Simulation summary

Within PBE, orthorhombic Fe₃CoB₄ (space group No. 44) (-0.5% uniaxial deformation along [100]) is found to have a longest distance from B to its first shell of neighbours of 1.803 Å and a mean transverse strain of 0.148 %.

Within PBEsol, monoclinic ordered CaI₀.₂₅Br₁.₇₅ (space group No. 8) is found to have a calculated smallest direct gap of 3.905 eV.

Within PBE+D3(BJ), zinc-blende CdS (+2% uniaxial deformation along [001]) is found to have a calculated band gap of 1.06 eV. In experiments on unstrained CdS (zincblende, F-43m), the band gap is 2.4 eV (300 K, direct).

monoclinic ScAlSi₂O₇ (space group No. 5) (biaxial ε∥ = -0.75%, (100) plane) was studied in GLLB-SC (remark: doubtful), where its hole mass (harmonic mean over directions) equals 2.902 m_e.

orthorhombic AlGa₂N₃ (space group No. 63) was studied in rev-vdW-DF2, where its hole mass (harmonic mean over directions) equals 0.427 m_e.

Mo3Co (space group P4/mmm) was studied in PBEsol, where its density of states within about 0.2 eV of the Fermi level equals 1.179 states/eV per atom, its mean Fermi velocity equals 3.455 10⁵ m/s, its spin polarisation near the Fermi level equals -15.38 % and its largest spin moment on one atom equals 1.275 μB.

tetragonal ordered PbHf₀.₅Ti₀.₅O₃ (space group No. 99) (biaxial ε∥ = +1.5%, (100) plane) was studied in PBE, where its calculated smallest direct gap equals 2.802 eV.

Within PBE, InGaZnO4 (space group R3m) (+1% biaxial strain in the (0001) plane) is found to have an energy relative to the unstrained cell of 1.673 meV/atom and a mean in-plane stress, positive in tension of 2.338 GPa.

Within EAM (force field), cubic PtTi (space group No. 221) (lattice fixed to that of NiTi) (remark: without LO-TO splitting) is found to have a highest zone-center phonon frequency of 256 cm-1.

orthorhombic SnS (space group No. 62) (+1% uniaxial deformation along [001]) was studied in PBEsol, where its longest distance from Sn to its first shell of neighbours equals 2.670 Å and its mean transverse strain equals -0.295 %.

Within PBE, hexagonal SnMo₃S₈ (space group No. 187) is found to have a density of states within about 0.4 eV of the Fermi level of 0.086 states/eV per atom.

Within PBEsol, tetragonal MoCu (space group No. 129) (lattice fixed to that of TiCu) is found to have a density of states within about 0.2 eV of the Fermi level of 0.663 states/eV per atom, a mean Fermi velocity of 3.559 10⁵ m/s, a Drude plasma energy (mean over directions) of 5.070 eV, a Drude plasma energy (in the basal plane) of 5.334 eV, a Drude plasma energy (along c) of 4.494 eV and a resistivity times mean free path, ρλ (mean over directions) of 9.774 10⁻¹⁶ Ω m².

In2Ga3P5 (space group I-4m2) was studied in PBE, where its formation energy equals -0.32 eV/atom.

Within rigid-ion Morse (force field), orthorhombic ordered BaZr₀.₅Ti₀.₅O₃ (space group No. 38) ((100) biaxial strain, ε∥ = +2%, ε⊥ = 0) (remark: doubtful) is found to have an energy relative to the unstrained cell of 12.97 meV/atom and a mean in-plane stress, positive in tension of 7.017 GPa.

InAl2As3 (space group P3m1) (+0.8% uniaxial strain along [0001]) was studied in PBE0, where its calculated band gap equals 2.24 eV.

CuAu-I ordered In₀.₅Ga₀.₅As was studied in HSE06, where its calculated band gap equals 0.39 eV. In the lab, In0.5Ga0.5As (alloy, F-43m) shows a band gap of 0.72 eV (polycrystal, 300 K, direct, n = 5e16 to 2.5e18 cm-3, photoconductivity).